{"formula": "4H-SiC", "case": "F at an interstitial site (F_i), polytype 4H, defect charge -1, defect conc. 1E20/cm3, excl. free-carrier scattering, directional avg.", "xc": "r²SCAN + T-matrix and Boltzmann transport", "remark": "this method missed its lab check on dopants that give free carriers; the defect's scattering is probably a little low", "thermal conductivity (lattice part, 200 K) [W/(m·K)]": 548, "thermal conductivity (lattice part, 400 K) [W/(m·K)]": 203, "thermal conductivity (lattice part, 600 K) [W/(m·K)]": 128}
{"formula": "C", "sg": "Fd-3m", "case": "interstitial Mg, charge +2, no free-carrier scattering, 1e20 defects/cm³", "xc": "PBEsol (partly with r²SCAN force constants) + T-matrix and Boltzmann transport", "remark": "the same calculation in r2SCAN missed its lab check on dopants that give free carriers; from a small supercell, whose images affect the defect strongly", "thermal conductivity (lattice part, 200 K) [W/(m·K)]": 1200, "thermal conductivity (lattice part, 400 K) [W/(m·K)]": 422, "thermal conductivity (lattice part, 600 K) [W/(m·K)]": 336}